Simulation summary

Crystal  Space group  Functional  Remark  Result
rhombohedral GaCrTi₃Se₈  R3m  r2SCAN  -  net magnetization 0.00 μ_B/atom
Sr2NbO4  I4/mmm  r2SCAN  -  absorptive part of the interband relative permittivity at 3 eV 0.24; absorptive part of the interband relative permittivity at 5 eV 3.9
orthorhombic Y₂NiRh  Amm2  r2SCAN  -  DOS at the Fermi level 0.54 per eV per atom
hexagonal Ho₆MnBi₂  P-62m  r²SCAN+rVV10  4f moments left out  logarithmic volume derivative of the magnetic moment 0.71; bulk modulus −V(∂P/∂V) 58.9 GPa